Computed values

Compound & Case & Theory & Remark & Initial-state ΔBE(Ga 1s) vs. the Ga mean in the defect-free film [eV] & Defect-induced initial-state shift in the Ga 1s binding energy of the same atom [eV] \\
\hline
amorphous InGaZnO4 & Ga atom (with a share of the trapped electrons; neighbours O at 1.88, 1.89 and 1.92 Å; nearest metal In at 2.74 Å; 1.74 Å from the defect) at an O vacancy (charge 0; the missing O was bonded to 1 In, 1 Ga and 2 Zn; nearest metals In at 1.7 Å, Ga at 1.7 Å, Zn at 2.4 Å, Zn at 2.8 Å and In at 3.6 Å) & r2SCAN & not checked against measurements; a learned potential made the glass; with the core hole its sign may differ & 0.15 & -0.05 \\
a-InGaO (In:Ga = 1:1) & Ga atom (bonded to 4 O; 3.83 Å from the defect) at an O vacancy holding one H (charge -1; as H on metal; the missing O was bonded to 4 In; nearest metals In at 2.1 Å, In at 2.3 Å, In at 2.3 Å, In at 2.6 Å and Ga at 3.1 Å) & r2SCAN & not checked against measurements; a learned potential made the glass; it may ionize in a larger cell; metals trap two of the electrons, and in HSE06 such forms are almost never as stable as charge +1; without the cell's charged background, about 0.2 eV higher per unit of positive charge; with the core hole its sign may differ & -0.40 & -0.07 \\